formula; symmetry; case; method; remark; result
NiAs-type ScTe; P63/mmc; -2% biaxial strain in the (11-20) plane; DFT (LDA); -; lowest zone-centre optic mode frequency (negative when imaginary) 129.4 cm-1
chalcopyrite zinc germanium diphosphide; -; -; DFT-PBEsol; -; lowest zone-centre optic mode frequency (negative when imaginary) 93.14 cm-1
elemental sulfur (S); Cmme, #67; -; DFT (LDA); doubtful: it relaxed to a cell whose proportions differ from the given one's by over 8%; lowest zone-centre optic mode frequency (negative when imaginary) 77.96 cm-1
SbO; P-3m1; -; HSE06+D3(BJ); -; lowest zone-centre optic mode frequency (negative when imaginary) -234.1 cm-1
SnZrSi2O7; C2, #5; -; DFT-HSE06; -; lowest zone-centre optic mode frequency (negative when imaginary) 39.48 cm-1
Ca4Zn; I4/m, #87; in the unit cell of Sr4Zn; DFT-PBEsol; -; lowest zone-centre optic mode frequency (negative when imaginary) 62.96 cm-1
LaBi2O4Br; P4/mmm; +0.8% uniaxial strain along [100]; DFT-PBEsol; -; "lowest zone-centre optic mode frequency (negative when imaginary) 51.95 cm-1; average high-frequency dielectric constant 6.213; orientationally averaged refractive index in the long-wavelength limit 2.493"
InGa4AlN6; P3m1; -; PET-OMAD-S (machine-learned potential); -; lowest zone-centre optic mode frequency (negative when imaginary) 61.94 cm-1
ordered Mg0.5Cd0.5S; P3m1, #156; -3% axial strain in the [1-100] direction; CHGNet 0.3.0+D3(BJ) (machine-learned potential); -; lowest zone-centre optic mode frequency (negative when imaginary) 31.66 cm-1
InSbSe3; Cmc21; -; MACE-MPA-0+D3(BJ) (machine-learned potential); -; lowest zone-centre optic mode frequency (negative when imaginary) 24.97 cm-1
AuSnAs; P3m1, #156; -; DFT-PBEsol; -; lowest zone-centre optic mode frequency (negative when imaginary) 96.77 cm-1
RhSn2; Fm-3m, #225; biaxial ε∥ = -1%, (001) plane; DFT-HSE06; -; lowest zone-centre optic mode frequency (negative when imaginary) 138.7 cm-1
Rh3Zn2Sb; P-3m1, #164; +3% axial strain in the [11-20] direction; DFT-PBEsol; -; lowest zone-centre optic mode frequency (negative when imaginary) 92.14 cm-1
Hf3Pt2; P-3m1, #164; -; DFT-r2SCAN; -; lowest zone-centre optic mode frequency (negative when imaginary) 66.44 cm-1
Na3WO3F3; R3, #146; +2.4% axial strain in the [0001] direction; DFT-PBEsol; -; "lowest zone-centre optic mode frequency (negative when imaginary) 124.2 cm-1; average high-frequency dielectric constant 2.472; orientationally averaged refractive index in the long-wavelength limit 1.572; optical birefringence (extraordinary minus ordinary) -0.083"
ordered Mg0.5Zn0.5S; Pmn2_1, #31; -; DFT-PBEsol; -; "lowest zone-centre optic mode frequency (negative when imaginary) 41.11 cm-1; κl,avg (300 K) 8.326 W/m·K; orientation-averaged phonon thermal conductivity at 300 K for isotopically pure material 8.541 W/m·K"
AgInSb; P4/nmm, #129; -; MACE-MPA-0 (machine-learned potential); -; lowest zone-centre optic mode frequency (negative when imaginary) 22.90 cm-1
Ga3Al3P2Sb4; P3m1, #156; -; MACE-MPA-0 (machine-learned potential); -; lowest zone-centre optic mode frequency (negative when imaginary) 34.79 cm-1
InGa2P2Sb; Imm2, #44; -1.5% axial strain in the [010] direction; DFT-r2SCAN; -; lowest zone-centre optic mode frequency (negative when imaginary) 49.43 cm-1
Li3F2Cl; P-3m1, #164; -; WC; -; lowest zone-centre optic mode frequency (negative when imaginary) 103.2 cm-1
HfPt2Si2; I4/mmm, #139; -; DFT-PBEsol; -; lowest zone-centre optic mode frequency (negative when imaginary) -73.06 cm-1
InCu; P6_3/mmc, #194; at p = 10 GPa; DFT-r2SCAN; -; lowest zone-centre optic mode frequency (negative when imaginary) 124.8 cm-1
Au2AgZn; P4/mmm, #123; at p = 16 GPa; PET-OMAD-S (machine-learned potential); -; lowest zone-centre optic mode frequency (negative when imaginary) 79.91 cm-1
K3RbGe2As4; Cm; +2% uniaxial strain along [100]; DFT-r2SCAN; -; lowest zone-centre optic mode frequency (negative when imaginary) 60.24 cm-1
Y2ScInN4; Cmmm, #65; biaxial ε∥ = -2.4%, (001) plane; DFT-r2SCAN; -; lowest zone-centre optic mode frequency (negative when imaginary) 95.98 cm-1
2H-vanadium(IV) telluride; -; in the unit cell of MoTe2; rVV10; -; lowest zone-centre optic mode frequency (negative when imaginary) 18.78 cm-1
ordered Sr0.5Ca0.5O; R-3m, #166; -; PET-OMat-S (machine-learned potential); -; "lowest zone-centre optic mode frequency (negative when imaginary) 130.9 cm-1; κl,avg (300 K) 6.991 W/m·K; lattice thermal conductivity perpendicular to the c axis at 300 K 7.060 W/m·K; phonon thermal conductivity along the c-axis at 300 K 6.851 W/m·K; orientation-averaged phonon thermal conductivity at 300 K for isotopically pure material 7.024 W/m·K"
GaAl2B2N5; Imm2; -; optPBE-vdW; -; lowest zone-centre optic mode frequency (negative when imaginary) 180.8 cm-1
rutile titanium(IV) oxide; P4_2/mnm, #136; +5.4% shear, axes [110] and [001]; DFT-PBEsol; doubtful: two programs disagree under PBEsol; lowest zone-centre optic mode frequency (negative when imaginary) -104.7 cm-1
In2Al3P5; R3m; -; DFT-PBEsol; -; "lowest zone-centre optic mode frequency (negative when imaginary) 42.89 cm-1; average high-frequency dielectric constant 9.222; lattice thermal conductivity perpendicular to the c axis at 300 K 34.89 W/m·K; orientationally averaged refractive index in the long-wavelength limit 3.037"
OsPt2; P-3m1, #164; -; DFT-PBEsol; -; "lowest zone-centre optic mode frequency (negative when imaginary) 80.15 cm-1; basal-plane ρe-ph at 300 K 10.13 micro-ohm cm; c-axis ρe-ph at 300 K 14.03 micro-ohm cm; e-ph coupling constant 0.589; 300 K electron mean free path 5.449 nm"
TiTa2W3; P-3m1, #164; -; PET-OMat-S (machine-learned potential); -; lowest zone-centre optic mode frequency (negative when imaginary) 116.4 cm-1